Crystal; Space group; Theory; Result
K3Pt2O6; R-3; DFT-r2SCAN; "Bader partial charge averaged over K sites 0.86 e; Bader partial charge averaged over Pt sites 1.60 e; Bader partial charge averaged over O sites -0.97 e"
AgPdGaF6; P42nm, no. 102; DFT-r2SCAN; "Bader partial charge averaged over Ag sites 0.83 e; Bader partial charge averaged over Pd sites 1.35 e; Bader partial charge averaged over Ga sites 2.20 e; Bader partial charge averaged over F sites -0.73 e"
Sc3Au2Zn7; R-3m, no. 166; DFT-r2SCAN; "Bader partial charge averaged over Sc sites 1.53 e; Bader partial charge averaged over Au sites -0.99 e; Bader partial charge averaged over Zn sites -0.37 e"
ScNi6Sn6; P6/mmm, no. 191; DFT-r2SCAN; "Bader partial charge averaged over Sc sites 1.46 e; Bader partial charge averaged over Ni sites -0.32 e; Bader partial charge averaged over Sn sites 0.07 e"
Rh3Te4; C2/m, no. 12; DFT-r2SCAN; "Bader partial charge averaged over Rh sites -0.16 e; Bader partial charge averaged over Te sites 0.12 e"
RhIrSb6; C2/m; r²SCAN+rVV10; "Bader partial charge averaged over Rh sites -0.61 e; Bader partial charge averaged over Ir sites -0.88 e; Bader partial charge averaged over Sb sites 0.25 e"
BeInF5; C2/c, no. 15; DFT-r2SCAN; "Bader partial charge averaged over Be sites 1.79 e; Bader partial charge averaged over In sites 2.26 e; Bader partial charge averaged over F sites -0.81 e"
Sr2FeSnO6; Fm-3m, no. 225; r²SCAN+U; "Bader partial charge averaged over Sr sites 1.64 e; Bader partial charge averaged over Fe sites 2.01 e; Bader partial charge averaged over Sn sites 2.56 e; Bader partial charge averaged over O sites -1.31 e"
Co4GeAs3; Pm, no. 6; DFT-r2SCAN; "Bader partial charge averaged over Co sites 0.09 e; Bader partial charge averaged over Ge sites 0.17 e; Bader partial charge averaged over As sites -0.18 e"
sulfur (S); P3221, no. 154; r²SCAN+rVV10; Bader partial charge averaged over S sites 0.00 e
Tl2MnGeBr6; R-3, no. 148; r²SCAN+U+rVV10; "Bader partial charge averaged over Tl sites 0.74 e; Bader partial charge averaged over Mn sites 1.35 e; Bader partial charge averaged over Ge sites 1.04 e; Bader partial charge averaged over Br sites -0.64 e"
CoPd7; I4/mmm, no. 139; DFT-r2SCAN; "Bader partial charge averaged over Co sites 0.62 e; Bader partial charge averaged over Pd sites -0.09 e"